According to SCAN0, Mg2Cd3S5 in R-3m, rhombohedral (+2% biaxial strain in (10-10), no Poisson relaxation) has a calculated VBM–CBM gap of 2.91 eV. According to hybrid DFT (HSE06), Ti4ZnInN2 in P-6m2, hexagonal (-3% [1-100] uniaxial strain, lateral dimensions fixed) has a calculated VBM–CBM gap of 0.00 eV. At the DFT-PBEsol level, LiAgZnIn in F-43m, cubic (remark: without LO-TO splitting) shows a maximum zone-center phonon frequency (no LO-TO splitting) of 310 cm^-1. According to LAK, TiPtAu2 in Cmcm (remark: doubtful: it includes the strain energy of another functional's geometry) has a formation energy per atom of -0.34 eV atom⁻¹.